First-principles data

α-PbO2-type TiO2 with 2 Al for Ti and 2 Cl for O in 8 formula units, lowest arrangement found, stress-free by DFT (LDA) (remark: the same calculation in r2SCAN+rVV10 missed its lab check; the α-PbO2-type cell is partly reconstructed; these methods wrongly put other TiO2 phases below rutile; the α-PbO2-type cell's phonons weren't tested) => energy relative to the rutile phase 34.6 meV per formula unit
cubic diamond (carbon), Be-Mg pair (Be_C–Mg_C), charge +1, spin 1/2, about Cs symmetry, nucleus: C with 3 C at 1.47 to 1.51 Å and 1 Mg at 2.06 Å, 2.84 Å from the atom with the most spin by r2SCAN on HSE06 geometries => net spin on the atom (in its Voronoi cell) -0.031 electrons
ordinary O atom close to the interface between amorphous Al2O3 and the underlying SnO(001), 3.8 Å into the amorphous Al2O3 from interface 2, total charge +1, reaction: O-H → H on another O, sought towards the channel's middle by HSE06+D3(BJ) + transition-state theory with a kT/h prefactor (remark: one path at one site in one model; an end point may not be fully relaxed; not checked against measurements) => log10 of the zero-point-corrected forward rate per second (at 125 °C) 2.7, log10 of the zero-point-corrected forward rate per second (at 400 °C) 7.1
otherwise hydrogen-covered silicon (110) face, band of the Si-H stretch of SiH3 bonded to Ge (one mode per cell) at the reacting site after the step Si2H6(g) → SiH3* + SiH3* (at two bonded surface atoms (bare Si and bare Ge)), cell covering 1.3 square nanometres by r2SCAN+rVV10 (remark: not checked against measurements; the product may have lower forms) => infrared intensity (per cell, field normal to the surface) 0.0 km/mol
reaction SiH3CH3* → CH3* + SiH3* on Si-terminated C54-TiSi2(111) precovered with 8.8 Si per nm², 1.36 nm² of surface per periodic cell by harmonic transition-state theory on optB88-vdW//rev-vdW-DF2 (remark: the same calculation in rev-vdW-DF2 missed its lab check on clean surfaces' barriers) => log10 of the forward rate constant in s⁻¹ (200 °C) -6.5, log10 of the forward rate constant in s⁻¹ (300 °C) -3.4, log10 of the forward rate constant in s⁻¹ (400 °C) -1.2, log10 of the backward rate constant in s⁻¹ (300 °C, per site at unit coverages) -7.2, log10 of the reaction probability per collision from the gas (300 °C) -15.1
a-In–Ga–Zn–O with cation ratio In:Ga:Zn = 2:1:2, O atom (bonded to 2 In and 2 Zn; 3.15 Å from the defect) at an O vacancy with one H 2.3 Å away (charge -1; as H on metal; the missing O was bonded to 2 In and 1 Zn; the metals nearest to the vacant site are In at 1.6 Å, In at 1.8 Å, Zn at 2.3 Å, Zn at 2.8 Å and Zn at 3.3 Å) by HSE06 on r2SCAN geometries (remark: such values missed their lab check; a learned potential made the glass; metals trap two of the electrons, and in HSE06 such forms are almost never as stable as charge +1) => quadrupole coupling C_Q of ¹⁷O 4.39 MHz
Te on Si's site near the interface of pseudomorphic Si0.75Ge0.25 on Si(001), 2.0 Å from interface 1 into the Si, bonded to 4 Si atoms by HISS (remark: one site in one model; shallow levels aren't counted) => stable charge with the Fermi level at the VBM of Si0.75Ge0.25 2 e, stable charge with the Fermi level at the CBM of Si0.75Ge0.25 0.00 e
4H-SiC [P63mc], Ca on Si's site, 4H polytype, charge -1, spin 1/2, on the quasi-cubic site of Si, about Cs symmetry, nucleus: Ca with 5 C at 2.23 to 2.95 Å, part of the defect, 2.23 Å from the atom with the most spin by PBEsol on HSE06 geometries (remark: the isotropic part lacks core polarization) => isotropic ⁴³Ca hyperfine coupling a 0.72 MHz, axial ⁴³Ca hyperfine coupling b (A∥ = a + 2b) -8.05 MHz